DFT results

compound & symmetry & system & theory & remark & result \\
\hline
alpha-Al2O3 & R-3c & Nb on Al's site, charge +2, no free-carrier scattering, 1e20 defects/cm³, 300 K, relaxation-time approximation & HSE06 (partly with r²SCAN force constants) + T-matrix and Boltzmann transport & the same calculation in r2SCAN missed its lab check on dopants that give free carriers; the defect's scattering is probably a little low; may not be converged in the phonon mesh & phonon frequency (below which 50% of the heat is carried) 4.0 THz; phonon mean free path (below which 50% of the heat is carried) 44 nm \\
2-atom Ag cluster on H-covered Si(100)-(2×1), each dimer atom bearing one H & - & unreacted with the surface & r²SCAN+rVV10 & this method missed its lab check & energy of the heaped or upright form less the flat-lying form 0.29 eV \\
baddeleyite (zirconia) & - & Fe dopant on a Zr site, charge +2, spin 3, about C1 symmetry, nucleus: O with 1 Fe at 1.94 Å and 3 Zr at 2.26 to 2.73 Å, 1.94 Å from the atom with the most spin & r²SCAN on HSE06 geometries & - & quadrupole coupling eQVzz/h of ¹⁷O -2.99 MHz; net spin on the atom (in its Voronoi cell) 0.182 electrons \\
m-HfO$_2$ (111) slab in vacuum (P21/c, 2 cation layers) & - & with 4 × (O replaced by 2 F) on each face per 49 Å² cell & r²SCAN on r²SCAN+rVV10 geometries & not checked against measurements; it may have no barrier to the lower form; only metastable & surface energy (mean of both faces, relative to the crystal and free HF and H2O at 0 K) -0.82 J/m2; energy relative to the bulk monoclinic (P21/c) phase and free HF and H2O at 0 K -623.4 meV per cation; energy change from the bare film (per O replaced by 2 F, taking up HF and giving off H2O, negative if favorable) -1.728 eV; magnitude of the difference between its faces' vacuum levels 0.00 eV \\
P63/mmc Al3Ir(11-20) with a flat, clean surface & - & primitive surface cell & r2SCAN & not checked against measurements & fraction of electrons reflected into another band 0.07 \\
HCl adsorbed on α-cristobalite SiO2(101) with 4.9 Si-H per nm² & - & coverage 0.61 per nm², intact & ωB97M-V//r²SCAN+rVV10 & not checked against measurements & adsorption energy (negative if bound) -0.25 eV \\
the reaction CH3CCH* → CH3CC* + H* on Al-terminated Al3Ta(110) & - & - & rev-vdW-DF2 & - & C-H distance in the transition state (breaking bond) 1.63 Å; magnitude of the transition state's imaginary frequency (rigid slab) 661 cm-1; net Bader charge on the adsorbate in the transition state -2.24 e; zero-point correction to the forward barrier -0.17 eV \\
amorphous InGaZnO4 & - & O atom (neighbours Ga at 1.85 Å (which has 5 O), In at 2.08 Å (4 O), In at 2.10 Å (6 O); 3.79 Å from the defect) at an O vacancy (charge 0; the missing O was bonded to 3 In and 1 Ga; nearest metals In at 1.9 Å, In at 2.0 Å, In at 2.5 Å, Ga at 2.5 Å and Ga at 2.9 Å), 1 eV broadening, energy scale calibrated to ZnO's measured peak & LAK with a full core hole on r²SCAN geometries & such values missed their lab check; a learned potential made the glass & onset of the O K-edge absorption (where the cross-section reaches 0.25 Mb) 532.21 eV; centroid of the O K-edge absorption (over 528 to 548 eV) 538.81 eV; peak energy of the O K-edge absorption (1st of 4 peaks) 534.3 eV; peak energy of the O K-edge absorption (2nd of 4 peaks) 537.1 eV; peak energy of the O K-edge absorption (3rd of 4 peaks) 539.5 eV; peak energy of the O K-edge absorption (4th of 4 peaks) 542.7 eV \\
adlayer of atomic N on Mo/N-terminated β-Mo2N(001) & - & 1.08 nm² cell & optB88-vdW//rev-vdW-DF2 & not checked against measurements & mean formation energy per adsorbate (0.9 per nm², against N2(g)) -1.27 eV; mean formation energy per adsorbate (5.6 per nm², against N2(g)) -1.40 eV; mean formation energy per adsorbate (11.1 per nm², against N2(g)) -0.95 eV; mean formation energy per adsorbate (12.0 per nm², against N2(g)) -0.83 eV; mean formation energy per adsorbate (13.0 per nm², against N2(g)) -0.72 eV; mean formation energy per adsorbate (14.8 per nm², against N2(g)) -0.53 eV \\
Al at the Σ5 (210)[001] symmetric tilt grain boundary in fcc Rh & - & substituting for Rh, 1.24 solute atoms per nm² & r2SCAN & - & shortest Al-Rh distance 2.36 Å; Bader charge of the Al solute 2.07 e; expansion normal to the boundary, relative to the clean one -0.02 Å \\
O(2×1)/Mo(110) with threefold-hollow adsorption at θ_O = 0.5 & - & surface Mo atom (bonded to O and 10 Mo, and to C of the adsorbate; 1.0 Å below the adsorbate-free surface's top heavy atom) beside intact adsorbed CO, coverage 0.89 per nm² & RPBE ΔSCF on r²SCAN+rVV10 geometries & - & core-level Mo 3d5/2 binding energy (from the Fermi level, calibrated to one measured line) 228.01 eV; core-level Mo 3d5/2 binding-energy shift (relative to the substrate's own line) 0.11 eV \\
gas-phase reaction SiHCl3 → SiCl2 + HCl & - & - & transition-state theory on PBE0-D3(BJ) & not checked against measurements & log10 of the high-pressure rate constant in s⁻¹ (200 °C) -16.1; log10 of the high-pressure rate constant in s⁻¹ (300 °C) -10.8; log10 of the high-pressure rate constant in s⁻¹ (400 °C) -7.1 \\
gallium nitride & - & Li dopant on a Ga site, charge -2, atom: Ga with 4 N at 1.88 to 1.98 Å, 3.1 Å from the defect & r²SCAN ΔSCF & such values missed their lab check, which had only other elements & core-level Ga 2p binding-energy shift (relative to the perfect crystal) -0.96 eV; initial-state part of the Ga 2p shift (relative to the perfect crystal) -0.96 eV; final-state (screening) part of the Ga 2p shift (relative to the perfect crystal) 0.00 eV \\
dipolar dissociation (DD) channel e⁻ + OCH$_3$ → H⁻ + [HCHO]⁺ + e⁻ (gas phase) & - & parent molecule: methoxy radical & r²SCAN-D4//ωB97X-D3(BJ) & not checked against measurements & thermochemical threshold energy at 0 K 11.03 eV \\
4H-SiC & P63mc & Cl on C's site next to Mg on Si's site, 4H polytype, charge -1, C1 symmetry, local vibrational mode: the only one, mostly of atoms other than the defect's Mg & PBEsol at r²SCAN's lattice & may lie within the host's longitudinal optical band & harmonic wavenumber 950 cm-1 \\
the gas-phase reaction B(NiPr2)3 → B(NHiPr)(NiPr2)2 + propene & - & - & transition-state theory on r²SCAN-D4//PBE0-D3(BJ) & not checked against measurements & log10 of the high-pressure rate constant in s⁻¹ (200 °C) -17.1; log10 of the high-pressure rate constant in s⁻¹ (300 °C) -11.7; log10 of the high-pressure rate constant in s⁻¹ (400 °C) -7.8 \\
W(NtBu)2(NMe2)2 adsorbed on bare anatase TiO2(101) & - & coverage 0.52 per nm², intact & r²SCAN+rVV10 & not checked against measurements & adsorption energy (negative if bound) -2.10 eV \\
Si3≡Si• dangling bond near the Si$_2$N$_2$O/Si(001) interface & - & 1.0 Å into the Si from interface 2, total charge 0, reaction: Si-H → bare Si + H in a nearby bond & RPBE + transition-state theory with a kT/h prefactor & one path at one site in one model; the same calculation in HSE06 missed its lab check & log10 of the zero-point-corrected forward rate per second (at 125 °C) -13.8; log10 of the zero-point-corrected forward rate per second (at 400 °C) -2.7; log10 of the zero-point-corrected reverse rate per second (at 125 °C) 7.7; log10 of the zero-point-corrected reverse rate per second (at 400 °C) 10.0 \\
amorphous 2:1:1 indium-gallium-zinc oxide & - & In atom (bonded to 6 O; 3.84 Å from the defect) at an O vacancy holding one H (charge -1; as H on metal; the missing O was bonded to 2 In and 2 Zn; nearest metals Zn at 1.5 Å, Zn at 2.1 Å, In at 2.5 Å, In at 2.5 Å and In at 2.9 Å) & LAK on r²SCAN geometries & such values missed their lab check, which had only other elements; a learned potential made the glass; it may ionize in a larger cell; metals trap two of the electrons, and in HSE06 such forms are almost never as stable as charge +1; includes a lasting rearrangement of the glass & quadrupole coupling C_Q of ¹¹⁵In 262 MHz \\
amorphous 1:3:6 indium-gallium-zinc oxide & - & H atom (neighbours Zn at 1.82 Å (which has 3 O), Ga at 1.85 Å (4 O), In at 2.05 Å (5 O); nearest O at 2.44 and 2.51 Å) at an O vacancy holding one H (charge 0; as H on metal; the missing O was bonded to 1 In, 1 Ga and 2 Zn; nearest metals Zn at 1.7 Å, Zn at 1.9 Å, Ga at 2.2 Å, In at 2.3 Å and Zn at 2.8 Å) & r2SCAN & not checked against measurements; a learned potential made the glass; it may ionize in a larger cell; this form is never the stable one in HSE06 & isotropic ¹H hyperfine coupling 115 MHz; principal ¹H hyperfine value (smallest in size) 106 MHz; principal ¹H hyperfine value (middle in size) 110 MHz; principal ¹H hyperfine value (largest in size) 128 MHz \\
gas-phase DEA pathway of InCl$_2$(NSi$_2$H$_6$) with InCl$_2$⁻ as the ionic fragment and NSi$_2$H$_6$ as the neutral fragment & - & - & B2GP-PLYP-D3(BJ)//ωB97X-D3(BJ) & not checked against measurements & thermochemical threshold energy at 0 K -0.01 eV \\
an O vacancy with added Cl near the interface of amorphous HfO2 on amorphous InGaZn4O7 & - & 0.6 Å into the amorphous InGaZn4O7 from interface 1 & HSE06 & one site in one model & net spin moment (charge state +1) 0.00 μB; length of the Cl atom's shortest bond, to Ga (charge state +1) 2.301 Å; intrinsic atomic orbital (IAO) charge of the Cl atom (charge state +1) -0.27 e \\
amorphous Si3N4 with 4.3 NH2 and 4.3 NH per nm² & - & reaction C3H7Cl2Si* + H2O → C3H8Cl2OSi + H* at a full inhibitor layer of trichloro(propyl)silane (bound by Si(nPr)Cl3 + H* → SiC3H7Cl2* + HCl; 2.6 per nm²), 1.16 nm² cell, gas at 10 Pa & transition-state theory on HSE06-D3(BJ)//r²SCAN+rVV10 & r2SCAN+rVV10 missed its lab check on layers' densities and losses; a higher saddle may lie on the way; its edge-sharing tetrahedra may be unusually reactive; one patch of a glass that a learned potential made; the loss may only thin the layer; the slab has a lower form & log10 of the net rate per site in s⁻¹, ignoring competing reactions (150 °C) -9.9; log10 of the net rate per site in s⁻¹, ignoring competing reactions (250 °C) -7.9; log10 of the net rate per site in s⁻¹, ignoring competing reactions (350 °C) -6.5; log10 of the net rate per site in s⁻¹, ignoring competing reactions (450 °C) -5.5 \\
gaseous PtS2⁻ & - & doublet, anion of: platinum disulfide & ωB97X-D3(BJ) & - & harmonic wavenumber (mode 2 of 4 in ascending order) 86 cm-1; harmonic wavenumber (mode 3 of 4 in ascending order) 404 cm-1; harmonic wavenumber (mode 4 of 4 in ascending order) 472 cm-1 \\
amorphous gallium zinc oxide with an atomic Ga:Zn ratio of 5:1 & - & O atom (neighbours Ga at 1.81 Å (which has 4 O), Ga at 1.90 Å (3 O), Ga at 1.97 Å (5 O); 3.77 Å from the defect) at an O vacancy holding one H (charge 0; as H on metal; the missing O was bonded to 3 Ga; nearest metals Ga at 1.8 Å, Ga at 1.9 Å, Ga at 2.8 Å, Ga at 2.9 Å and Zn at 3.4 Å) & r2SCAN & a learned potential made the glass; the structure isn't a minimum in HSE06; this form is never the stable one in HSE06 & net s spin on the atom (in its PAW sphere) 0.009 electrons; net p spin on the atom (in its PAW sphere) 0.080 electrons \\
Ru(0001)-(2×2) with 0.25 ML of O in hcp sites & - & C atom (bonded to 2 H and 2 C; one of 2 alike) of intact adsorbed BuOH, coverage 0.99 per nm² & RPBE ΔSCF on r²SCAN+rVV10 geometries & not checked against measurements; the hole is probably overscreened in this small cell & core-level C 1s binding-energy shift (relative to C bonded to 2 H and 2 C in gaseous BuOH, 1.52 and 1.52 Å from its heavy neighbours, after adding the adsorbate-free surface's work function) -0.63 eV \\
defective SrTiO$_3$ in the perovskite structure with 1 O vacancy and 1 Ti-site Zn per 8 f.u. & - & lowest arrangement found, stress-free, space group P1, pseudocubic axes a ≤ b ≤ c & PBEsol & not checked against measurements; the cell is polar, so this may be a frozen ferroelectric's response; omits the quantum motion that keeps real SrTiO3 non-polar; includes local shifts around the defects & ionic polarization from formal charges 5.5 μC/cm² \\
one rhodium atom on an unsupported, defect-free monolayer of 1T-PtSe$_2$ & - & at the transition state for passing through & r²SCAN+rVV10 & - & distance from the sheet's mid-plane 0.47 Å; Bader charge of Rh 0.29 e; Hirshfeld moment of Rh 0.40 μB; net spin moment 1 μB; shortest Rh-Se distance 2.31 Å; shortest Rh-Pt distance 2.59 Å \\
aqueous reaction H10N6Si4 (SMILES N1[SiH]2N[SiH]3N[SiH]1N[SiH](N2)N3) + H2O → H12N6OSi4 (SMILES N[SiH]1N[SiH]2N[SiH](O)N[SiH](N1)N2) & - & undissociated molecules at 1 mol/L in pure water, no explicit solvent & r²SCAN-D4/SMD//B3LYP-D4 & checked against only a few measurements & Gibbs energy of reaction at 25 °C -96.9 kJ/mol \\
oxygen vacancy (V_O) close to the interface between amorphous HfO$_2$ and amorphous In$_3$GaZn$_2$O$_8$ & - & 2.9 Å into the amorphous In3GaZn2O8 from interface 1, total charge +1, reaction: H in the O vacancy → the vacancy + H on a nearby anion & r²SCAN + transition-state theory with a kT/h prefactor & one path at one site in one model; the products have a lower arrangement; not checked against measurements & log10 of the zero-point-corrected reverse rate per second (at 125 °C) 5.5; log10 of the zero-point-corrected reverse rate per second (at 400 °C) 8.7 \\
a-Ta$_2$O$_5$ slab with 4.7 surface OH per nm² & - & inhibitor layer of trimethoxy(propyl)silane (bound by Si(nPr)(OMe)3 + H* → SiC5H13O2* + CH4O), 1.27 nm² cell & optB88-vdW//r²SCAN+rVV10 & r2SCAN+rVV10 missed its lab check on layers' densities and losses; one patch of a glass that a learned potential made; the slab has a lower form & saturation coverage (until sites run out or further molecules gain over 0.5 eV less than the first) 1.6 molecules per nm² \\
TiN(001)/m-HfO$_2$(010)/TiN(001) (+3.7 O/nm²) & - & O atom (bonded to 1 Ti at 1.92 Å and 3 Hf at 2.19 to 2.43 Å; bonded to the added Ti; 4.2 Å into the monoclinic HfO2(010) from the electrode's outer plane) at Ti on Hf's site (3.2 Å into the monoclinic HfO2(010) from the electrode's outer plane) in a stack & r2SCAN & one small model of the interface & Bader charge of O (ground state) -1.32 e; gain of electrons on the atom with a core hole (in the bands within about 1 eV of the Fermi level) 0.00 \\